Task: estimate the r2SCAN+rVV10 result for Pa₄SeTcTe₂ (P2/m).
Answer: formation energy -0.78 eV per atom

Q: What does r²SCAN give for Al₂CLa₂Ru₂ (C2/m)?
A: The formation energy is -0.54 eV per atom.

Q: What does r2SCAN+rVV10 give for C₁₂H₃₆I₄O₆S₆Zn (R-3)?
A: The formation energy is -0.33 eV per atom.

Q: What does r²SCAN give for AuH₄Rb₃ (Pmmn)?
A: The formation energy is -0.25 eV per atom.

Q: What does r2SCAN+rVV10 give for F₄O₂ReTl₂ (C2/m)?
A: The formation energy is -2.01 eV per atom.

Task: estimate the r²SCAN result for Ba2Pt4Zn5 (Fmmm).
Answer: formation energy -0.64 eV per atom

Task: estimate the r2SCAN+U result for Cl₆InK₂Pu (P2₁/c).
Answer: formation energy -2.07 eV per atom

Task: estimate the r²SCAN result for BaPd₂Sn₅ (Immm).
Answer: formation energy -0.43 eV per atom

Task: estimate the r²SCAN result for LaAg2Sn2 (P21/m).
Answer: formation energy -0.45 eV per atom

Task: estimate the r²SCAN result for BiP₆Y₅ (C2/m).
Answer: formation energy -1.50 eV per atom

Q: What does r²SCAN give for La3IrIn3Ge2 (P-62m)?
A: The formation energy is -0.84 eV per atom.

Q: What does r²SCAN give for Co₃LaSn₂ (P6₃/mmc)?
A: The formation energy is -0.18 eV per atom.

Task: estimate the r²SCAN result for La3AgSn (C2/m).
Answer: formation energy -0.47 eV per atom

Task: estimate the r²SCAN result for AlInS₃ (P6₁).
Answer: formation energy -1.02 eV per atom

Task: estimate the r²SCAN result for BiGa₂MgO₆ (C2/c).
Answer: formation energy -1.89 eV per atom

Q: What does r²SCAN give for Co₄CrZr (F-43m)?
A: The formation energy is -0.11 eV per atom.